DFT results

SiH2(NMe2)2 adsorbed on bare W(110), coverage 0.88 per nm², intact
functional: r²SCAN+rVV10
minimum Si-W distance between adsorbate Si and surface W: 2.49 Å
minimum N-W distance between adsorbate N and surface W: 2.52 Å
minimum H-W distance between adsorbate H and surface W: 1.82 Å
largest Si-H bond length change upon adsorption: 0.188 Å
largest Si-N bond length change upon adsorption: 0.097 Å
largest C-N bond length change upon adsorption: 0.028 Å